Computed values

cubic PtTl₄ in Im3̄m (at 1 GPa) was studied in DFT-r2SCAN, where its density of states within about 0.2 eV of the Fermi level equals 0.611 states/eV per atom.
orthorhombic ScBP₂ in Amm2 (at 8 GPa) was studied in DFT-PBEsol, where its density of states within about 0.4 eV of the Fermi level equals 0.226 states/eV per atom.
Within DFT (LDA), In2CS in R3m is found to have a lattice constant a of 3.759 Å, a lattice constant c of 19.60 Å, a density of 5.685 g/cm³ and a mean distance to the nearest neighbour of 2.247 Å.
Within WC, trigonal MgCdZn₂O₄ in P3m1 is found to have a hole mass (harmonic mean over directions) of 0.511 m_e.
HfO2 in P42/nmc was studied in PBE+D3(BJ), where its lowest optical phonon at the zone centre (negative if imaginary) equals 60.84 cm⁻¹ and its mean electronic relative permittivity equals 5.085. In the lab, HfO2 (phase not stated) shows an electronic permittivity of 4 (from refractive index squared).
Within PBE+D3, InGa3Se4 in Cm (+1.5% uniaxial strain along [100]) is found to have a hole mass (harmonic mean over directions) of 0.212 m_e.
Within DFT-r2SCAN, In2PCl in P-6m2 is found to have a calculated band gap of 0.88 eV.
HfTaB2 in P4/mmm was studied in DFT (LDA), where its formation energy equals -0.56 eV/atom.
Within DFT-r2SCAN, CaY2CrO6 in R-3 (-3% biaxial strain in the (0001) plane) (remark: doubtful: the cells may be in different spin or electronic states, so their differences needn't come from the stated change) is found to have a largest spin moment on one atom of 1.965 μB.
Within AM05, a two-dimensional (2D) nanosheet of MgCaCl₄ is found to have an ionization energy of 8.13 eV.
Within PBE+U, orthorhombic K₃PdNiO₄ in Cmcm is found to have a calculated gap between filled and empty bands at the mesh's k-points, which can be wider than the band gap (0 if under 0.1 eV) of 1.10 eV.
Within AM05, a two-dimensional (2D) nanosheet of GaSbBr₆ (under an in-plane biaxial strain of +6%) is found to have an ionization energy of 6.75 eV.